Crystal & Space group & System & Theory & Remark & Result \\
\hline
rhombohedral titanium vanadium oxide TiVO3 & R-3 & - & DFT (PBE) & not the ground state & lattice constant a 5.038 Å; length of lattice vector c 14.06 Å; D_calc 4.732 g/cc; mean NN distance 1.988 Å; minimum first-shell coordination distance d_min of Ti 1.977 Å; maximum first-shell bond length around titanium 2.086 Å \\
trigonal lead zinc sulfide PbZnS2 & P3m1 & - & PET-MAD-S 1.6 (machine-learned potential) & - & frequency of the lowest Γ-point optical mode (negative values denote imaginary frequencies) 29.58 cm-1 \\
B2 RuTi & - & - & optB88-vdW & - & density of states within about 0.2 eV of the Fermi energy 0.273 states/eV per atom; average electron speed at the Fermi level 7.025 10⁵ m/s; Hill shear modulus 105.2 GPa; Young's modulus (Voigt–Reuss–Hill average) 271.9 GPa; c11 415.9 GPa; c12 120.6 GPa \\
trigonal In2AlAsSb2 & P3m1 & biaxial ε∥ = +2%, (0001) plane & r2SCAN meta-GGA & - & strain energy 7.999 meV/atom; average in-plane stress (σxx + σyy)/2 (tensile > 0) 2.005 GPa \\